## Mg₂ZrSnO₆ (R3)
r2SCAN meta-GGA results
electron band mass: 0.50 m₀

## CaIn2GeO6 (R3), R3 order with 60% unlike pairs
r2SCAN meta-GGA results
electron band mass: 0.29 m₀

## C₈H₆S₂ (P2₁/c), -0.75% uniaxial strain along [001]
HLE17 results
electron band mass: 3.70 m₀

## Mg₂TiSiN₄ (Pmc2₁)
r2SCAN meta-GGA results
electron band mass: 3.18 m₀

## KNiO₆I (P312), +1.2% uniaxial strain along [0001]
r2SCAN meta-GGA results
remark: doubtful
electron band mass: 4.00 m₀

## C₃₂H₂₂Br₂O₂ (P1̄)
HSE06+D3(BJ) results
electron band mass: 2.54 m₀

## chalcopyrite magnesium silicon diphosphide (I4̄2d), +0.5% uniaxial strain along [100]
HSE06 hybrid DFT results
electron band mass: 0.34 m₀

## beryllium telluride (P3̄m1)
DFT-LDA results
electron band mass: 0.45 m₀